MgPb<sub>7</sub>Se<sub>4</sub>S<sub>4</sub> (space group Cm) by r2SCAN → crystal density 7.352 g/cm³, mean nearest-neighbor separation 2.864 Å, lattice parameter a 27.83 Å, cell length b 4.224 Å, lattice parameter c 7.401 Å, lattice parameter β (conventional cell) 94.97 °
MgZnScAs<sub>2</sub> (space group P3m1) by r2SCAN → crystal density 4.766 g/cm³, mean nearest-neighbor separation 2.580 Å, average bond length from Mg to its 4 closest atoms 2.589 Å, average bond length from Zn to its 4 closest atoms 2.585 Å
Sc<sub>2</sub>MnCo<sub>2</sub>Al (space group C2/m) by PBEsol → crystal density 5.645 g/cm³, mean nearest-neighbor separation 2.559 Å, lattice parameter a 8.376 Å, cell length b 5.028 Å, lattice parameter c 5.015 Å, lattice parameter β (conventional cell) 126.2 °
CoRhNi6Cu6 (space group Pm) by PBEsol → crystal density 9.553 g/cm³, mean nearest-neighbor separation 2.469 Å, lattice parameter a 4.322 Å, cell length b 2.513 Å, lattice parameter c 14.41 Å, lattice parameter β (conventional cell) 96.05 °
ordered AgInSe<sub>0.5</sub>Te<sub>1.5</sub> (space group C2) by r2SCAN → crystal density 5.798 g/cm³, mean nearest-neighbor separation 2.703 Å, lattice parameter a 14.07 Å, cell length b 6.443 Å, lattice parameter c 6.405 Å, lattice parameter β (conventional cell) 116.5 °
Mn2AlGa5 (space group C222) by r2SCAN → crystal density 6.634 g/cm³, mean nearest-neighbor separation 2.695 Å, lattice parameter a 5.404 Å, cell length b 8.312 Å, lattice parameter c 5.410 Å, average bond length from Al to its 12 closest atoms 2.781 Å
RuWNiCuAl<sub>4</sub> (space group Fmm2) by r2SCAN → crystal density 7.978 g/cm³, mean nearest-neighbor separation 2.510 Å, lattice parameter a 6.383 Å, cell length b 11.55 Å, lattice parameter c 11.63 Å, average bond length from Ru to its 14 closest atoms 2.782 Å
chalcopyrite silver gallium ditelluride by PBEsol → crystal density 6.024 g/cm³, mean nearest-neighbor separation 2.663 Å, lattice parameter a 6.270 Å, lattice parameter c 12.14 Å, average bond length from Ga to its 4 closest atoms 2.638 Å [measured: density = 6.05 g/cm³ (chalcopyrite, X-ray), a = 6.301, c = 11.96 Å (chalcopyrite, 298 K)]
ordered Sn<sub>0.2</sub>Ge<sub>0.8</sub>S<sub>0.2</sub>Te<sub>0.4</sub>Se<sub>0.4</sub> (space group Pm) by PBEsol → crystal density 5.834 g/cm³, mean nearest-neighbor separation 2.680 Å, lattice parameter a 7.015 Å, cell length b 4.040 Å, lattice parameter c 17.32 Å, lattice parameter β (conventional cell) 97.75 °
ordered AgZn<sub>2</sub>Al<sub>0.5</sub>Ga<sub>0.5</sub>O<sub>4</sub> (space group Amm2) by HSE06 → crystal density 5.817 g/cm³, mean nearest-neighbor separation 1.919 Å, lattice parameter a 6.839 Å, cell length b 6.837 Å, lattice parameter c 8.571 Å, average bond length from Al to its 4 closest atoms 1.772 Å
ordered Al<sub>0.875</sub>In<sub>0.125</sub>P (space group P-3m1) by r2SCAN → crystal density 3.443 g/cm³, mean nearest-neighbor separation 2.510 Å, lattice parameter a 7.251 Å, lattice parameter c 5.842 Å, average bond length from Al to its 6 closest atoms 2.540 Å, average bond length from In to its 6 closest atoms 2.650 Å
La<sub>4</sub>YSc<sub>3</sub>O<sub>12</sub> (space group P-1) by PBEsol → crystal density 5.940 g/cm³, mean nearest-neighbor separation 2.154 Å, lattice parameter a 5.687 Å, cell length b 5.848 Å, lattice parameter c 8.165 Å, average bond length from Sc to its 6 closest atoms 2.114 Å
Mn<sub>3</sub>Fe<sub>6</sub>SiGe<sub>2</sub> (space group Immm) by PBEsol → crystal density 8.566 g/cm³, mean nearest-neighbor separation 2.394 Å, lattice parameter a 3.944 Å, cell length b 5.592 Å, lattice parameter c 11.83 Å, average bond length from Si to its 8 closest atoms 2.383 Å
HfTiPt<sub>3</sub> (space group Cmcm) by r2SCAN → crystal density 16.18 g/cm³, mean nearest-neighbor separation 2.693 Å, lattice parameter a 4.789 Å, cell length b 14.48 Å, lattice parameter c 4.804 Å, average bond length from Hf to its 14 closest atoms 2.997 Å
Zr4CuAu3AlGa3 (space group R3m) by r2SCAN → crystal density 8.743 g/cm³, mean nearest-neighbor separation 2.631 Å, lattice parameter a 8.769 Å, lattice parameter c 10.74 Å, average bond length from Au to its 8 closest atoms 2.707 Å, average bond length from Cu to its 8 closest atoms 2.621 Å
Sc<sub>3</sub>Pd<sub>2</sub>Al<sub>4</sub> (space group P-6) by r2SCAN → crystal density 4.712 g/cm³, mean nearest-neighbor separation 2.666 Å, average bond length from Al to its 4 closest atoms 2.681 Å